Formula; Case; Theory; Remark; Result
O vacancy in the vicinity of the a-InGa3Zn2O8/a-Al2O3 interface; at a depth of 2.6 Å in amorphous InGa3Zn2O8 from interface 1, with 1 Ga and 2 Zn nearest neighbors; r2SCAN; "one site in one model; a metastable level in HSE06; the glass itself may hold the carrier; the same calculation in HSE06 missed its lab check"; transition level above valence band of amorphous InGa3Zn2O8 (+1/0) 1.20 eV
O vacancy in the vicinity of the a-InGa3Zn2O8/a-HfO2 interface; distance from interface 1 into the amorphous InGa3Zn2O8: 0.7 Å; HSE06; "one site in one model; one charge is only metastable; the glass itself may hold the carrier; a nearby site is lower; a lower state of another sort isn't counted; a lower structure may be missing; this method missed its lab check"; transition level above valence band of amorphous InGa3Zn2O8 (+2/0) 3.06 eV